Computed values

formula & case & method & remark & standard Gibbs energy change (ΔG°, 25 °C) [kJ mol⁻¹] \\
\hline
aqueous conversion of [VO(H2O2)(O2)2]⁻ (roughly pentagonal pyramidal, singlet, ligand bound by 4 O and 1 OH, protonated at O and coordinated O) to [VO(HO2)2(O2)]⁻ (square pyramidal, singlet, ligand bound by 4 O, protonated at O ×2) & balanced by liquid water; ligand, in any protonation state: peroxide & r2SCAN-D4/SMD//B3LYP-D4 with no outer waters & not checked against measurements & -5.4 \\
aqueous conversion of [MoF4(OH)2]²⁻ (octahedral, triplet) to [MoOF4(H2O)]²⁻ (octahedral, singlet) & any H2O consumed or released counted as liquid water & PBE0-D3(BJ)/SMD//B3LYP-D4 with no outer waters & not checked against measurements & 90.2 \\
aqueous conversion of [In(NH3)3(OH)(H2O)2]²⁺ (octahedral, singlet) to [In(NH3)3(OH)(H2O)]²⁺ (trigonal bipyramidal, singlet) & any H2O consumed or released counted as liquid water & PBE0-D3(BJ)/SMD//B3LYP-D4 with no outer waters & not checked against measurements & 8.3 \\
aqueous conversion of [CrF2(OH)3(H2O)]²⁻ (octahedral, quartet) to [CrF2(OH)3]²⁻ (square pyramidal, quartet) & any H2O consumed or released counted as liquid water & ωB97M-V/SMD//B3LYP-D4 with no outer waters & not checked against measurements & 17.1 \\
the aqueous conversion of [WO3(C2H4NO2)(OH)]²⁻ (distorted octahedral, singlet, ligand bound by 1 amine N and 1 carboxyl O) to [WO3(C2H4NO2)(OH)]²⁻ (trigonal bipyramidal, singlet, ligand bound by 1 amine N) & ligand, in any protonation state: glycinate & r2SCAN-D4/SMD//B3LYP-D4 with no outer waters & not checked against measurements & 4.6 \\
aqueous conversion of [Al(C2O4)(OH)(H2O)3] (octahedral, singlet, ligand bound by 2 carboxyl O) to [Al(C2O4)(OH)(H2O)2] (trigonal bipyramidal, singlet, ligand bound by 2 carboxyl O) & balanced by liquid water; ligand, in any protonation state: oxalate & LC-ωPBE-D3(BJ)/SMD//B3LYP-D4 with no outer waters & not checked against measurements & 8.1 \\
aqueous conversion of [MoF(OH)5]²⁻ (octahedral, triplet) to [MoOF(OH)3]²⁻ (trigonal bipyramidal, singlet) & any H2O consumed or released counted as liquid water & LC-ωPBE-D3(BJ)/SMD//B3LYP-D4 with no outer waters & not checked against measurements & 35.2 \\
aqueous conversion of [Fe(C4H4O6)(H2O)3] (octahedral, quintet, ligand bound by 1 alcohol OH and 2 carboxyl O, protonated at alcohol O and coordinated alcohol O) to [Fe(C4H4O6)(H2O)4] (octahedral, quintet, ligand bound by 2 carboxyl O, protonated at alcohol O ×2) & balanced by liquid water; ligand, in any protonation state: L-tartrate & r2SCAN-D4/SMD//B3LYP-D4 with no outer waters & not checked against measurements & 3.2 \\
the aqueous conversion of [V(H2O)6]³⁺ (octahedral, triplet) to [V(H2O)7]³⁺ (capped octahedral, triplet) & balanced by liquid water & LC-ωPBE-D3(BJ)/SMD//B3LYP-D4 with no outer waters & not checked against measurements & 40.8 \\
the aqueous conversion of [Mg(HO2)(OH)(H2O)3] (trigonal bipyramidal, singlet, ligand bound by 1 O, protonated at O) to [Mg(H2O2)(OH)2(H2O)2] (trigonal bipyramidal, singlet, ligand bound by 1 OH, protonated at O and coordinated O) & balanced by liquid water; ligand, in any protonation state: peroxide & LC-ωPBE-D3(BJ)/SMD//B3LYP-D4 with no outer waters & not checked against measurements & 0.1 \\
aqueous conversion of [Ce(C6H4O2)(OH)(H2O)4] (distorted pentagonal bipyramidal, doublet, ligand bound by 2 phenolic O) to [Ce(C6H4O2)(OH)(H2O)3] (trigonal prismatic, doublet, ligand bound by 2 phenolic O) & balanced by liquid water; ligand, in any protonation state: catecholate & r2SCAN-D4/SMD//B3LYP-D4 with no outer waters & not checked against measurements; Ce's f orbital was held fixed, which can move it by several kJ/mol & -2.8 \\
aqueous conversion of [Si(C9H6NO)(OH)3] (trigonal bipyramidal, singlet, ligand bound by 1 phenolic O and 1 ring N) to [Si(C9H6NO)(OH)3] (tetrahedral, singlet, ligand bound by 1 phenolic O) & ligand, in any protonation state: 8-hydroxyquinolinate & r2SCAN-D4/SMD//B3LYP-D4 with no outer waters & not checked against measurements & 0.9 \\